[harmonic transition-state theory on RPBE//rev-vdW-DF2] dissociation of adsorbed H₂O₂ into 2 adsorbed OH on Mo(110) with 1.7 preadsorbed C₆H₆ per nm², simulation cell of 1.75 nm² in the surface plane (remark: no saddle, as the path falls straight to the products; may be too fast, as any rise to the separated fragments isn't counted; a reactant or product has no intact minimum): common logarithm of the rate constant of the back reaction in s⁻¹ per site, at 300 °C and unit coverages = -25.8
[r2SCAN] Ti2AlC (space group P63/mmc), Na migration by the vacancy mechanism, on Al's site, paired with a vacancy of Al (remark: not checked against measurements; a structure wasn't relaxed in its final electronic state): solute–vacancy binding energy (positive = attractive) = 0.10 eV